rev-vdW-DF2 predicts that Cu substituting for Ni in Sr2NiSi3 (space group Pmm2) (1 in 4) has a DOS near EF (about ±0.4 eV) of 0.404 states/eV per atom.
DFT-PBEsol predicts that Zn incorporated on the Cu sublattice in cuprous hexafluoroantimonate (CuSbF6) (space group P-31c, No. 163) (1 of 6 replaced) has a DOS near EF (about ±0.4 eV) of 0.202 states/eV per atom.
r2SCAN+D3(BJ) gives a neutral V vacancy in VMo (space group Fd-3m) (32-atom cell) a DOS near EF (about ±0.4 eV) of 0.872 states/eV per atom.
DFT-PBEsol gives CaPtP (space group P-6m2, No. 187) a DOS near EF (about ±0.4 eV) of 0.411 states/eV per atom.
DFT-PBEsol gives Ca3Pt7Zn2 (space group C2/m, No. 12) a DOS near EF (about ±0.4 eV) of 0.510 states/eV per atom.
HSE12s predicts that the neutral As vacancy (site 2 of 3) in Y6PAs5 (space group C2/m, No. 12) (36-site supercell) has a DOS near EF (about ±0.4 eV) of 0.154 states/eV per atom.
SOGGA11 predicts that Ca3Mn2CoRu3P6 (space group F222, No. 22) has a DOS near EF (about ±0.4 eV) of 0.569 states/eV per atom.
DFT-PBEsol gives Ti3VRu8Ni4 (space group I4/mmm, No. 139) a DOS near EF (about ±0.4 eV) of 0.929 states/eV per atom, a shear modulus (VRH average) of 122.0 GPa, an E_Hill of 316.9 GPa, a largest normal-mode wavenumber at the simulation cell's Brillouin-zone center of 264.7 1/cm, an alloy formation enthalpy from the P4/mmm parent compounds VRu2Ni and TiRu2Ni of -2.186 meV/atom and a ν (Hill average) of 0.298.
GFN1-xTB (tight binding) gives the neutral C vacancy (site 1 of 4) in MoSi3C4 (space group P1, No. 1) (32-site supercell) (remark: doubtful: the cells may differ in a second way, such as a distortion that only some of them made, so their differences needn't come from the stated change) a DOS near EF (about ±0.4 eV) of 0.233 states/eV per atom.
DFT-r2SCAN predicts that Zr incorporated on the Hf sublattice in HfRuPdGa (space group I-4m2, No. 119) (1 of 8 replaced) has a DOS near EF (about ±0.4 eV) of 0.293 states/eV per atom.
DFT-PBEsol gives Fe incorporated on the vanadium sublattice in L12 VCo3 (1 of 8 replaced) a DOS near EF (about ±0.4 eV) of 1.116 states/eV per atom, a spin polarization around the Fermi energy of 7.55 %, a net magnetic moment of the simulation cell (spin only) of 4.152 μB and a maximum local spin moment of 2.455 μB.
LAK predicts that HfTiZr6Pd4 (space group I4mm, No. 107) has a DOS near EF (about ±0.4 eV) of 0.672 states/eV per atom.
r2SCAN+SOC gives a neutral Cs vacancy in Cs4CaF5 (space group I4/m) (30-atom cell) a DOS near EF (about ±0.4 eV) of 0.153 states/eV per atom.
DFT-PBEsol gives a neutral Co vacancy in RuIr2Co (space group I-4m2) (32-atom cell) a DOS near EF (about ±0.4 eV) of 1.238 states/eV per atom.
rev-vdW-DF2 gives CaCuO2 (space group Cmmm, No. 65) a DOS near EF (about ±0.4 eV) of 0.189 states/eV per atom.
r2SCAN+SOC gives Hf incorporated on the Yb sublattice in YbPdTl (space group P31m, No. 157) (1 of 9 replaced) (remark: doubtful: the average over energy may be far from the value at the Fermi level itself, and can even change the other way) a DOS near EF (about ±0.4 eV) of 2.979 states/eV per atom.